Computed values

amorphous ternary oxide containing indium and zinc in a mole ratio of 1 to 1, O atom (bonded to 2 In and 1 Zn; 3.38 Å from the defect) at an O vacancy (charge +2; the missing O was bonded to 3 In and 1 Zn; nearest metals Zn at 2.1 Å, In at 2.2 Å, In at 2.5 Å, In at 2.7 Å and Zn at 3.4 Å)
functional: LAK on r2SCAN geometries
remark: such values missed their lab check; a learned potential made the glass
¹⁷O quadrupole coupling C_Q (eQV_zz/h): 4.94 MHz

methylated a-SiO2 representing SiOCH, with surface densities of 2.8 nm⁻² for Si-CH3 and 1.4 nm⁻² for OH, reaction [C4H12NSi]* + Ru(C6H6)(chd) → [C4H12NSi]Ru(C6H6)* + chd (Ru(C6H6)(chd) = (benzene)(1,3-cyclohexadiene)ruthenium) at a full inhibitor layer of bis(dimethylamino)dimethylsilane (bound by SiMe2(NMe2)2 + H* → SiC4H12N* + C2H7N; 0.7 per nm²), lateral cell area: 1.45 nm²
functional: ωB97M-V//r2SCAN+rVV10
remark: not checked against measurements; from a constrained structure, not a true saddle; one patch of a glass that a learned potential made; the products lie above the transition state; the slab may have a lower form
E_TS − E(separated reactants): 1.62 eV

Co solute at the fcc Cu Σ5 (001) twist grain boundary, one impurity atom per 0.64 nm²
functional: DFT (PBEsol)
remark: only its sign in r2SCAN was checked against measurements
Rice-Wang strengthening energy per solute atom (positive = strengthening, negative = embrittling), solute left at its as-cleaved site: 0.31 eV

W (Im-3m), free-standing 0.8 nm diameter [110] nanowire, periodic cell containing 14 atoms
functional: RPBE on rescaled r2SCAN geometries
remark: functionals differ widely on its moments
largest local magnetic moment on any atom: 0.00 μB

*MoH2 → *MoH + *H over Mo(111)
functional: rev-vdW-DF2
remark: this method missed its lab check
forward activation barrier from the adsorbed reactant: 0.32 eV

cubic Y2O3 (Ia-3), vacancy of O next to a vacancy of O, charge +1, spin 1/2, about C2 symmetry, nucleus: O with 4 Y at 2.23 to 2.34 Å, 4.68 Å from the atom with the most spin, mean of 2 alike
functional: HSE06 hybrid DFT
net p-electron spin within the atom's projector augmented-wave sphere: -0.004 electrons

InGaZnO4 (amorphous, quench rate = 270 K/ps), O atom (bonded to 2 Ga and 2 Zn; 3.20 Å from the defect) at an O vacancy holding one H (charge +1; as H on metal; the missing O was bonded to 1 Ga and 3 Zn; nearest metals Ga at 1.8 Å, Zn at 2.1 Å, Zn at 2.3 Å, Zn at 2.8 Å and Zn at 2.9 Å)
functional: r2SCAN meta-GGA
remark: such values missed their lab check; a learned potential made the glass
¹⁷O quadrupole coupling C_Q (eQV_zz/h): -2.56 MHz
quadrupole asymmetry parameter η: 0.33

an extra Al atom in fluorosilicate glass (SiOF) with 7% F, charge 0, mean over cells
functional: HSE06 on r2SCAN geometries
remark: not checked against measurements; the glass is a bond-switching model; charge or spin leaves the guest in some cells
migration barrier over 10 Å from the lowest-energy site: 2.63 eV

the reaction HI* + F* → HF* + I* on Ru(0001) precovered with 11.8 O per nm², 1.02 nm² cell
functional: rev-vdW-DF2
remark: not checked against measurements
surface reaction energy ΔE, each adsorbate in its own cell: -1.23 eV

one Cu atom on free-standing monolayer h-BN with a six-atom hole (one ring) whose 6 rim atoms each carry one H
functional: r2SCAN+rVV10
remark: this method missed its lab check
E_ads at the most favorable site, referenced to the isolated atom, positive for binding: 0.65 eV
ΔE_TS for atom permeation, referenced to the gas-phase atom: -0.05 eV
energy change on moving one Cu atom from the bulk to its most stable site: 3.48 eV
energy relative to bulk Cu at the transition state for passing through: 4.09 eV
energy change from an adatom on the pristine sheet to the most stable site: -0.07 eV
energy of the penetration transition state referenced to the adatom on the pristine sheet: 0.53 eV

rutile TiO2 with 4 Ti replaced by Al and 2 oxygen vacancies in a supercell of 16 formula units, lowest-energy config. found, stress = 0, SG C2/m
functional: r2SCAN+rVV10
remark: not checked against measurements
average bond length at the Ti sites: 1.909 Å
minimum Ti bond distance d_min: 1.749 Å
Ti effective coordination number: 5
maximum atomic displacement of Ti relative to its ideal position: 0.40 Å
average bond length at the Al sites: 1.897 Å
minimum Al bond distance d_min: 1.873 Å

beta-Ga2O3 (C2/m), H_i-Ca_Ga complex, charge 0, at a 6-fold site of Ga, C1 symmetry, local vibrational mode: the 3rd highest of 3, a bend or wag of H across its bond to O
functional: r2SCAN meta-GGA
ω_harm: 945 1/cm
harmonic mode frequency ω (80-site supercell, Brillouin zone sampled at one point): 960 1/cm
harmonic frequency ω with an O atom 1.00 Å away from the defect's H labeled as ¹⁸O instead of ¹⁶O: 942 1/cm

amorphous ternary oxide containing indium and zinc in a mole ratio of 1 to 5, In atom (with a share of the trapped electrons; neighbours O at 2.13, 2.14, 2.17 and 2.20 Å; nearest metal Zn at 2.68 Å; 2.29 Å from the defect) at an O vacancy (charge 0; the missing O was bonded to 1 In and 4 Zn; nearest metals Zn at 1.7 Å, Zn at 1.7 Å, In at 2.3 Å, Zn at 2.3 Å and Zn at 2.4 Å)
functional: HSE06 ΔSCF on r2SCAN geometries
remark: not checked against measurements; a learned potential made the glass; it may ionize in a larger cell
ΔE_B(In 3d) with respect to the pristine-film In average: -0.40 eV

gaseous WCl2, name: tungsten dichloride
functional: ωB97M-V//ωB97X-D3(BJ)
remark: a ground state's spin is unsure
ground-state multiplicity: 5

MoO2Cl2 adsorbed on bare cubic TaN(100), distorted, coverage 0.65 per nm², intact
functional: vdW-DF2
remark: the thin slab distorts; the surface is metastable, as it has a lower form
min. d(Mo–Ta), adsorbate Mo to surface Ta: 2.60 Å

amorphous Si3N4 with 4.3 NH2 and 4.3 NH per nm², with adsorbed W(CO)6, coverage 0.86 per nm², reacted: 1 of its C on 1 N, 1 of its O on 1 Si, inserted into a surface bond, and in the surface 1 Si-N bond opened
functional: HSE06-D3//r2SCAN+rVV10
remark: not checked against measurements; one small patch, and a learned potential made the glass; the surface is metastable, as it has a lower form; other products may be lower
reactive adsorption energy relative to the gas-phase molecule (negative = exothermic): -1.33 eV

interstitial O in amorphous In-Ga-Zn-O with an In:Ga:Zn atomic ratio of 4:1:1, site hosting a peroxo group at defect charge 0, one O bound to two In (2.15, 2.37 Å) and the other to three In (2.15, 2.28, 2.38 Å)
functional: r2SCAN meta-GGA
remark: a learned potential made the glass; not checked against measurements, and a related check on crystals missed; one site in one model
(0/2−) level relative to the valence band maximum: 0.75 eV

Si-terminated C49-TiSi2(021) slab (cell edges a < c < b) with adsorbed CH3OH
functional: rev-vdW-DF2
remark: this method missed its lab check
adsorption energy (negative values indicate binding): -0.51 eV
formation energy w.r.t. CH4(g) + H2O(g) + H2(g): 0.67 eV

amorphous indium gallium zinc oxide with an atomic ratio of In:Ga:Zn = 5:1:3, In atom (bonded to 5 O; to 6 O without the defect; 3.84 Å from the defect) at an O vacancy holding one H (charge +1; as H on metal; the missing O was bonded to 3 In and 1 Zn; nearest metals In at 1.9 Å, In at 2.5 Å, In at 2.5 Å, Zn at 2.6 Å and In at 3.3 Å)
functional: LAK on r2SCAN geometries
remark: such values missed their lab check, which had only other elements; a learned potential made the glass; includes a lasting rearrangement of the glass
indium-115 quadrupolar coupling C_Q: -206 MHz

freestanding (111)-oriented HfO2 thin film 5 cation layers thick, cut from the ferroelectric orthorhombic Pca2_1 phase, polar direction c, at the film's own equilibrium in-plane lattice, areas of the bulk-truncated cell, no surface passivation
functional: r2SCAN+rVV10
remark: not checked against measurements; the k-mesh can miss a band edge
ionisation energy E_I on the P+ side: 4.97 eV
ionisation energy at the polarisation's negative face: 7.37 eV
electron affinity (positive polarization face): 2.13 eV
P− surface electron affinity: 4.52 eV
calculated energy band gap (counting any surface states): 2.9 eV

H-covered Si0.5Ge0.5(001)-2×1, coherently strained to Si (−2.0% in-plane strain), reaction BH3(g) + H* → BH2* + H2(g) (exchange with a surface group; the two bonds swap partners) at a surface Si atom, 2.36 nm² slab cell
functional: r2SCAN+rVV10
remark: not checked against measurements; one random arrangement of the alloy; other bonds change too
energy change on going from the separated reactants to the separated products: -0.10 eV
reaction energy from separated reactants to adsorbed products, before desorption: -0.15 eV
desorption energy E_des (gaseous product): 0.05 eV

Si, Os_i center, defect charge +1, total spin 1/2, point symmetry close to D2d
functional: PBEsol on HSE06 geometries
remark: sensitive to the k-mesh
total spin-up minus spin-down population of the Os atoms: 0.28 electrons
total spin-up minus spin-down population of the Si atoms: 0.73 electrons

gas-phase reaction SiMe3(NC4H8) → SiMe3 + NC4H8, NC4H8: pyrrolidino
functional: CCSD(T)//PBE0-D3(BJ)
remark: not checked against measurements
reaction enthalpy for bond cleavage at 298 K: 396.0 kJ mol⁻¹

amorphous indium gallium zinc oxide with an atomic ratio of In:Ga:Zn = 1:3:2, In atom (bonded to 5 O; 2.77 Å from the defect) at interstitial H (charge -1; as a hydroxyl; nearest metals Zn at 2.4 Å, In at 2.7 Å, Ga at 2.7 Å, Zn at 2.7 Å and In at 2.8 Å)
functional: r2SCAN meta-GGA
remark: not checked against measurements; a learned potential made the glass; metals trap two of the electrons, and in HSE06 such forms are almost never as stable as charge +1; includes a lasting rearrangement of the glass; without the cell's charged background, about 0.2 eV higher per unit of positive charge; with the core hole its sign may differ
In 1s BE shift (initial state only) vs. mean In BE of the defect-free film: 0.34 eV
initial-state In 1s core-level binding energy shift relative to the same atom in the defect-free structure: 0.10 eV

gas-phase ion-pair formation e⁻ + La(tBu)Cl2 → La(tBu)Cl⁺ (rearranged) + Cl⁻ + e⁻
functional: ωB97M-V//ωB97X-D3(BJ)
remark: not checked against measurements
thermochemical threshold at 0 K: 6.87 eV

zinc-blende AlAs (F-43m), N on As's site, neutral, 1e20 defects/cm³
functional: r2SCAN + T-matrix and Boltzmann transport
remark: this method missed its lab check
κ_L (300 K, boundary MFP 20 nm): 6.86 W/(m·K)
κ_L (300 K, boundary MFP 100 nm): 15.1 W/(m·K)
κ_L (300 K, boundary MFP 1000 nm): 31.0 W/(m·K)

amorphous ternary oxide containing indium and zinc in a mole ratio of 1 to 3, Zn atom (neighbours O at 1.94, 1.95, 1.97 and 2.03 Å; H at 1.85 Å; nearest metal Zn at 2.70 Å; 1.85 Å from the defect) at interstitial H (charge 0; as H on metal; nearest metals Zn at 1.7 Å, Zn at 1.9 Å, In at 2.1 Å, In at 2.7 Å and Zn at 3.1 Å)
functional: LAK on r2SCAN geometries
remark: a learned potential made the glass; the structure isn't a minimum in HSE06; this form is never the stable one in HSE06
s-orbital spin population in the atom's PAW sphere: -0.009 electrons
α minus β p-electron population in the atom's PAW sphere: -0.010 electrons
n_d↑ − n_d↓ in the atom's PAW sphere: 0.058 electrons

GaN, N_Ga center, total spin moment of 0 μB in the +2 charge state and 1 μB in the +1 charge state, with a metastable structure in the +1 charge state
functional: DD-r2SCAN
remark: a lower electronic state was found; such values missed their lab check
vertical optical emission energy, conduction band to defect, charge +2 before capture: 1.56 eV
E_opt (vertical), electron photoionization to the conduction band from charge +1: 3.35 eV
vertical luminescence energy for valence-band hole capture, initial defect charge +1: 0.34 eV
vertical photoionisation energy for hole release from charge state +2: 2.13 eV

removal of one neutral chlorine atom from a free, rearranged HfH2Cl2⁺ ion to leave HfH2Cl⁺
functional: ωB97M-V//ωB97X-D3(BJ)
remark: not checked against measurements
reaction energy for dissociation at 0 K: 3.73 eV

wurtzite AlN doped with Ca on 18.8% of cation sites and charge-compensated by vacancies on 6.25% of the N sites, zero stress, one Al39Ca9N45 special quasirandom structure (SQS)
functional: r2SCAN+rVV10
calculated density: 3.127 g/cm³
effective polar phonon frequency perpendicular to the c axis: 565 1/cm
effective frequency of polar phonons polarised along c: 419 1/cm

Hf–O bond cleavage in Hf(OH)3-OHf(OH)3 (HfO2 cluster model) by HO2⁻ in aqueous solution with the anion's O–O bond left intact, 1 M etchant, 3 more waters treated explicitly, bond from the metal to the incoming group forms first
functional: ωB97M-V/C-PCM//B3LYP-D4
remark: this method missed its lab check; includes the metal's uptake of water; the metal may hold too few waters; forms with a further bridge, which can be much lower, were left out
Gibbs energy change ΔG for forming the prereaction complex from the separated reactants at 25 °C: -168.9 kJ mol⁻¹
Gibbs free energy of the first intermediate (bond intact, new non-water ligand on the metal) relative to the separated reactants at 25 °C: -209.3 kJ mol⁻¹
free energy of intermediate 2, with the bond unbroken and a new non-aqua ligand on the metal centre, relative to the isolated reactants at 25 °C: -205.8 kJ mol⁻¹
Gibbs energy ΔG of the Hf–O bond-breaking transition state TS3 at 25 °C referenced to infinitely separated reactants: -142.2 kJ mol⁻¹
Gibbs free energy of the product complex relative to the separated reactants at 25 °C: -153.8 kJ mol⁻¹

D024 ZrPd3 (P63/mmc), r2SCAN structure
functional: r2SCAN + Boltzmann transport with a constant mean free path
remark: not checked against measurements
transverse orbital magnetoresistance Δρ/ρ at Bλ = 100 T nm (averaged over three axes): 0.79 %
transverse orbital magnetoresistance Δρ/ρ at Bλ = 1000 T nm (averaged over three axes): 33 %
ordinary (orbital) longitudinal magnetoresistance averaged over three axes at a field–mean-free-path product of 100 T nm: 0.16 %
ordinary (orbital) longitudinal magnetoresistance averaged over three axes at a field–mean-free-path product of 1000 T nm: 4.5 %